Within a mean-field microkinetic model on r2SCAN+rVV10//rev-vdW-DF2 (worse than guessing on published processes), thermal ALD of CuAl on Al/Cu-terminated η2-CuAl(001) (axes b < c < a) from Cu(hfac)2, then Al(CH3CH(CH2)CH3)3 (doses: 10 Pa for 2 s then 100 Pa for 10 s, with 5 s purges, hfac: hexafluoroacetylacetonate) (remark: this model missed its lab check; the precursor already loosens a ligand as it lands; the model has no sink for the precursor's carbon, so any that stays limits growth; saturation is unsure, as dense layers rebuild the surface; no growth of CuAl, with solid C favoured; that may be false, as this functional puts deposition too far uphill; the co-reactant alone keeps depositing its own metal) is found to have a net Al growth per cycle (400 °C) of 0.00 atoms/nm² and a net Cu growth per cycle (400 °C) of 0.00 atoms/nm². A pair made of Sn incorporated on the Si sublattice and the Si vacancy in low quartz (silica) (most favourable atomic arrangement for each defect charge) was studied in HSE06 hybrid DFT (remark: depends on the cell's size; energies and stresses disagree on it; not checked against measurements), where its relaxation volume (charge 0) equals -4.1 Å³. Within r2SCAN meta-GGA, an O atom (bonded to 2 In and 2 Zn; 3.44 Å from the defect) at an O vacancy with one H 4.3 Å away (charge -1; as H on metal; the missing O was bonded to 2 In and 2 Zn; the metals nearest to the vacant site are In at 1.7 Å, Zn at 1.9 Å, Zn at 2.0 Å, Zn at 2.6 Å and Zn at 3.3 Å) in amorphous oxide with a metal composition of In:Ga:Zn = 1:1:2 (remark: not checked against measurements; a learned potential made the glass; it may ionize in a larger cell; metals trap two of the electrons, and in HSE06 such forms are almost never as stable as charge +1; includes a lasting rearrangement of the glass; without the cell's charged background, about 0.2 eV higher per unit of positive charge; with the core hole its sign may differ) is found to have an initial-state O 1s binding-energy shift (relative to its element's mean in the defect-free film) of 0.21 eV and an initial-state O 1s binding-energy shift (relative to the same atom without the defect) of -0.18 eV. the gas-phase ion-pair formation e⁻ + Te(OH)(OtBu) → Te(OH)⁻ + OtBu⁺ (rearranged) + e⁻ was studied in PBE0-D3(BJ)//ωB97X-D3(BJ) (remark: not checked against measurements), where its thermochemical threshold energy at 0 K equals 6.50 eV. hydrolysis of the In–O bond in the In<sub>2</sub>O<sub>3</sub> cluster model In(OH)F(H<sub>2</sub>O)-OIn(OH)<sub>2</sub>(H<sub>2</sub>O) by H2O in aqueous solution (microsolvated by 3 additional waters, hydrolysis in pure water) was studied in ωB97M-V/SMD//B3LYP-D4 (remark: this method missed its lab check; the metal has fewer neighbors than in many solids, so may react far more easily than its film; the metal may hold too few waters; ωB97M-V's barriers on metals are below measured ones; forms with a further bridge, which can be much lower, were left out), where its gas-phase electronic part of the Gibbs energy barrier at 25 °C equals 34.8 kJ/mol, its continuum solvation part of the Gibbs energy barrier at 25 °C equals 0.0 kJ/mol, its zero-point part of the Gibbs energy barrier at 25 °C equals -0.3 kJ/mol, its thermal enthalpy part of the Gibbs energy barrier at 25 °C equals -3.7 kJ/mol and its entropic (-TΔS) part of the Gibbs energy barrier at 25 °C equals 7.0 kJ/mol. trinickel aluminide [Pm-3m] (L12-ordered, fully relaxed [111] tensile test) was studied in DFT (PBEsol), where its Young's modulus (at small strain) equals 351 GPa. Within r2SCAN with HSE06 band edges, Si incorporated on the P sublattice in ordered Ga<sub>0.25</sub>Al<sub>0.75</sub>P [P-43m] (ordered alloy, at the chemical-potential limit that minimizes the defect formation energy, μ_Si = 0 eV and μ_P = -1.05 eV referenced to the elements) (remark: not checked against measurements) is found to have a formation energy with Fermi level at valence band top (charge +3) of 2.12 eV, a formation energy with Fermi level at valence band top (charge +1) of 1.54 eV, a formation energy with Fermi level at valence band top (charge 0) of 1.79 eV, a formation energy with Fermi level at valence band top (charge -1) of 2.53 eV and a formation energy with Fermi level in mid gap of 1.38 eV. A pair made of Y incorporated on the Al sublattice and the O vacancy in alpha-alumina (spin-polarized, total moment 0 μB at charge state +2 and 1 μB at charge state +1, not the lowest-energy structure but a metastable one at charge state +2) was studied in DD-r2SCAN, where its transition level above valence band (+2/+1) equals 4.29 eV and its transition level below conduction band (+2/+1) equals 5.85 eV.